DFT results

Within HSE06 on r²SCAN geometries, an O atom (bonded to 2 In, 1 Ga and 1 Zn; 2.87 Å from the defect) at an O vacancy holding one H (charge +1; as H on metal; the missing O was bonded to 3 In and 1 Ga; nearest metals In at 2.2 Å, Ga at 2.3 Å, In at 2.3 Å, In at 2.7 Å and Ga at 3.6 Å) in InGaZnO$_4$ with an amorphous structure (remark: such values missed their lab check; a learned potential made the glass) is found to have a quadrupole coupling C_Q of ¹⁷O of 4.46 MHz.